Simulation summary

compound & symmetry & functional & result \\
\hline
alpha-TiY2O5 & - & DFT (r2SCAN) & density-of-states mass of the electrons 4.91 mₑ; density-of-states mass of the holes 6.43 mₑ; electrons' least distance to the next band, among the states near their edge 0.00 eV; electron mass in the lightest direction 1.50 mₑ; distance from the electrons' edge to the other spin's 0.00 eV; electrons' distance to the next band at their edge 0.01 eV \\
tetragonal SnSr2O4 & P42/ncm, no. 138 & DFT (r2SCAN) & density-of-states mass of the electrons 0.40 mₑ; density-of-states mass of the holes 5.39 mₑ; electrons' least distance to the next band, among the states near their edge 0.54 eV; electron mass in the lightest direction 0.37 mₑ; electron mass in the heaviest direction 0.51 mₑ; distance from the electrons' edge to the other spin's 0.00 eV \\
cubic MgLu2S4 & Fd-3m, no. 227 & a calculation of effective masses (r2SCAN on HSE06's structure, without spin-orbit coupling) & density-of-states mass of the electrons 0.45 mₑ; density-of-states mass of the holes 2.58 mₑ; mean hole mass 1.12 mₑ; electrons' least distance to the next band, among the states near their edge 0.41 eV; electron mass in the lightest direction 0.47 mₑ; electron mass in the heaviest direction 0.47 mₑ \\
rhombohedral Y2CS & R-3m, no. 166 & a calculation of effective masses (r2SCAN on HSE06's structure, without spin-orbit coupling) & density-of-states mass of the electrons 0.57 mₑ; density-of-states mass of the holes 0.83 mₑ; mean hole mass 0.49 mₑ; electrons' least distance to the next band, among the states near their edge 3.85 eV; electron mass in the lightest direction 0.17 mₑ; electron mass in the heaviest direction 0.23 mₑ \\
MgCdSe2 & P-4m2 & a calculation of effective masses (r2SCAN on HSE06's structure, without spin-orbit coupling) & density-of-states mass of the electrons 0.17 mₑ; density-of-states mass of the holes 2.10 mₑ; mean hole mass 1.02 mₑ; electrons' least distance to the next band, among the states near their edge 1.68 eV; electron mass in the lightest direction 0.17 mₑ; electron mass in the heaviest direction 0.19 mₑ \\
berndtite (SnS2) & P-3m1, no. 164 & r2SCAN+rVV10 & density-of-states mass of the electrons 1.73 mₑ; density-of-states mass of the holes 5.68 mₑ; electrons' least distance to the next band, among the states near their edge 3.21 eV; electron mass in the lightest direction 0.37 mₑ; electron mass in the heaviest direction 0.93 mₑ; distance from the electrons' edge to the other spin's 0.00 eV \\
Ba3P6O6N8 & P-3 & a calculation of effective masses (r2SCAN on HSE06's structure, without spin-orbit coupling) & density-of-states mass of the electrons 2.47 mₑ; density-of-states mass of the holes 3.22 mₑ; mean hole mass 1.37 mₑ; electrons' least distance to the next band, among the states near their edge 0.23 eV; electron mass in the lightest direction 1.27 mₑ; electron mass in the heaviest direction 1.50 mₑ \\
trigonal Mg2CaP2 & P-3m1, no. 164 & r2SCAN+rVV10, without spin-orbit coupling, at 300 K & density-of-states mass of the electrons 1.63 mₑ; density-of-states mass of the holes 0.63 mₑ \\